We ran r²SCAN+rVV10 on alpha-MoSi2 (I4/mmm) and found that its share of sunlight that a flat surface absorbs is 56 %, its plasmonic quality −ε1/ε2 at 1550 nm is 0.00, its reflectance at 1550 nm is 36 % and its contrast of the reflectance between polarisations at 1550 nm is 3 points.